DFT results

Ti4LaCa3O12 [Pm, monoclinic] by N12 => N(E) within ~0.4 eV of EF 0.230 states/eV per atom
AuCu3Co3Sc2 [Cm, monoclinic] by PBEsol => N(E) within ~0.4 eV of EF 0.719 states/eV per atom, degree of spin polarisation around EF -31.20 %, max. atomic spin moment ms 1.299 Bohr magnetons
SrSn2 [P-3m1] by PBEsol => N(E) within ~0.4 eV of EF 0.120 states/eV per atom
Cr3Cu2SbS8 [R-3m, rhombohedral] by r2SCAN+rVV10 => N(E) within ~0.4 eV of EF 0.257 states/eV per atom, degree of spin polarisation around EF 27.99 %, max. atomic spin moment ms 2.860 Bohr magnetons
Al3Pt12Nb [P4/mmm, tetragonal], neutral V_Pt (site 4 of 5), 32-atom host supercell by HISS => N(E) within ~0.4 eV of EF 0.336 states/eV per atom
B2 NiAl [Pm-3m] by LDA => N(E) within ~0.4 eV of EF 0.448 states/eV per atom
Ta5HfC6 [C2/m, monoclinic], neutral V_C (site 1 of 2), 36-atom host supercell by r2SCAN => N(E) within ~0.4 eV of EF 0.289 states/eV per atom
β-WB [Cmcm, orthorhombic], Ag_W, 1-in-14 replacement by PBEsol => N(E) within ~0.4 eV of EF 0.363 states/eV per atom
Nb4MoTa19C12 [P3m1, trigonal] by HSE06 => N(E) within ~0.4 eV of EF 0.232 states/eV per atom
Sc5SbTe4 [I4/m, tetragonal] by r2SCAN+SOC => N(E) within ~0.4 eV of EF 0.699 states/eV per atom
Sc3SiC [Pm-3m, cubic], neutral C_Si, 35-atom host supercell by HISS => N(E) within ~0.4 eV of EF 0.416 states/eV per atom
Cu3Pt [Fmmm, orthorhombic] by HSE06 => N(E) within ~0.4 eV of EF 0.240 states/eV per atom
Y3PtPd2Sn3 [P31m], neutral Pd-on-Y antisite, 27-atom cell by r2SCAN => N(E) within ~0.4 eV of EF 0.461 states/eV per atom
SnGa2La5 [I4/mcm, tetragonal], neutral V_La (6-fold site), 32-atom host supercell by HSE06 => N(E) within ~0.4 eV of EF 0.714 states/eV per atom
Cu5Ni2Co3 [P3m1, trigonal], Pd_Cu (site 2 of 5), x_Pd = 5% by r2SCAN => N(E) within ~0.4 eV of EF 0.645 states/eV per atom, max. atomic spin moment ms 2.016 Bohr magnetons
Sc6SiGe2Br6 [C2/m, monoclinic] by vdW-DF-C09 => N(E) within ~0.4 eV of EF 0.227 states/eV per atom
TaWMo2Se8 [Imm2], In substituting for Mo, 1 in 4 by r2SCAN+D3(BJ) => N(E) within ~0.4 eV of EF 0.531 states/eV per atom
Cu3AsSe4 [I-42m, tetragonal], Cd_Cu (site 1 of 2), x_Cd = 16.7% by LAK (remark: doubtful: the average over energy may be far from the value at the Fermi level itself, and can even change the other way) => N(E) within ~0.4 eV of EF 0.297 states/eV per atom
Y3Co2Al9 [Immm], neutral Al vacancy (10-fold site), 28-atom cell by r2SCAN+rVV10+SOC => N(E) within ~0.4 eV of EF 0.460 states/eV per atom
Mn2Fe5Ni7 [P4/mmm] by PBEsol => N(E) within ~0.4 eV of EF 1.034 states/eV per atom, degree of spin polarisation around EF 5.18 %, max. atomic spin moment ms 2.554 Bohr magnetons
Al6Rh2CoRu3 [Cmmm, orthorhombic] by AM05 => N(E) within ~0.4 eV of EF 0.516 states/eV per atom, enthalpy of mixing ΔH_mix from the P4/mmm end members RuCoAl2 and RuRhAl2 7.373 meV per atom
Cu3SbS4 [Pmn2_1, orthorhombic], Bi_S (site 3 of 3), 1-in-16 replacement by r2SCAN+D4+SOC => N(E) within ~0.4 eV of EF 0.404 states/eV per atom
Pt3B2 [R-3c, rhombohedral] by HSE06 => N(E) within ~0.4 eV of EF 0.116 states/eV per atom
C15 TaCo2 [Fd-3m], Sb substituting for Co, 1 in 16 by HSE06 => N(E) within ~0.4 eV of EF 0.429 states/eV per atom, degree of spin polarisation around EF 8.26 %, total magnetization of the cell 34.05 Bohr magnetons, max. atomic spin moment ms 2.307 Bohr magnetons